{"compound": "RbNpVBr6", "space_group": "P-31c", "method": "r2SCAN+U+rVV10", "closest V–Br contact distance [Å]": 2.66, "closest Np–Br contact distance [Å]": 2.89, "closest Rb–Br contact distance [Å]": 3.36}
{"compound": "KHIBr", "space_group": "#6", "method": "r2SCAN+rVV10", "closest H–Br contact distance [Å]": 1.51, "closest H–I contact distance [Å]": 2.23, "closest K–Br contact distance [Å]": 3.38}
{"compound": "VMoAu", "space_group": "#12", "method": "DFT-r2SCAN", "closest V–Mo contact distance [Å]": 2.64, "nearest-neighbour Au–Au distance [Å]": 2.74}
{"compound": "Ca2NiRh3Sb4", "space_group": "P-4m2", "method": "DFT-r2SCAN", "closest Ni–Sb contact distance [Å]": 2.59, "closest Rh–Sb contact distance [Å]": 2.59, "closest Ca–Ni contact distance [Å]": 3.37}